Computed values

HSE06-D3(BJ)//r²SCAN+rVV10 run on amorphous SiO2 with 4.1×10¹⁴ OH/cm², reaction O-SiH3* + H2O → O-SiH2(OH)* + H2 (co-reactant's ligand exchange; following O-H* + SiH3(NiPr2) → O-SiH3* + HNiPr2; the grafted Si is bonded to one O of the surface), in-plane supercell area 1.45 nm² (remark: not checked against measurements; one patch of a glass that a learned potential made) finished: E_ads of the unreacted molecule (negative = bound) = -0.63 eV, overall reaction energy, from separated reactants to separated products = -1.16 eV, product-complex energy relative to the separated reactants (products adsorbed, not yet desorbed) = -1.21 eV, E_des of the gaseous product = 0.05 eV
RPBE//r²SCAN+rVV10 run on H-covered Si0.5Ge0.5(001)-2×1, strained to the lattice of Si (−2.0%), reaction SiH4(g) + H* → SiH3* + H2(g) (exchange with a surface group; the molecule's Si atom gives one of its own H atoms to the leaving group, and takes the surface's) at a surface Si atom, 2.36 nm² cell (remark: not checked against measurements; one random arrangement of the alloy) finished: E_ads of the unreacted molecule (negative = bound) = 0.17 eV, overall reaction energy, from separated reactants to separated products = 0.01 eV, product-complex energy relative to the separated reactants (products adsorbed, not yet desorbed) = 0.07 eV, E_des of the gaseous product = -0.06 eV